Calculated properties

Task: estimate the hybrid DFT (HSE06) result for N on O's site next to N on O's site in alpha-quartz GeO2 [P3121] (charge +1, spin 1/2, about C1 symmetry, nucleus: Ge with 3 O at 1.72 to 1.75 Å and 1 N at 1.96 Å, 3.04 Å from the atom with the most spin) (remark: the isotropic part lacks core polarization).
Answer: ⁷³Ge principal hyperfine coupling constant of smallest magnitude 2.02 MHz, intermediate-magnitude principal value of the ⁷³Ge hyperfine tensor 3.66 MHz and principal component of A(⁷³Ge) with the largest absolute value 4.31 MHz

Q: What does hybrid DFT (HSE06) give for B on Si's site next to interstitial F in zinc-blende SiGe [F-43m] (an ordered alloy, charge -1, spin 1/2, about C3v symmetry, nucleus: Ge with 1 F at 2.20 Å and 3 Si at 2.36 Å, with the most spin) (remark: this charge is never the stable one; probably depends on the cell's size; the isotropic part lacks core polarization)?
A: The ⁷³Ge principal hyperfine coupling constant of smallest magnitude is -40.1 MHz, the intermediate-magnitude principal value of the ⁷³Ge hyperfine tensor is -40.1 MHz and the principal component of A(⁷³Ge) with the largest absolute value is -87.3 MHz.

Q: What does hybrid DFT (HSE06) give for the indium–vacancy pair (InGe–VGe) in Ge (at the measured lattice, charge 0, spin 1/2, about C2h symmetry, nucleus: Ge with 4 Ge at 2.45 to 2.46 Å, 6.34 Å from the atom with the most spin, mean of 2 alike) (remark: probably depends on the cell's size; sensitive to the k-mesh; the isotropic part lacks core polarization)?
A: The ⁷³Ge principal hyperfine coupling constant of smallest magnitude is -6.57 MHz, the intermediate-magnitude principal value of the ⁷³Ge hyperfine tensor is -6.58 MHz and the principal component of A(⁷³Ge) with the largest absolute value is -7.27 MHz.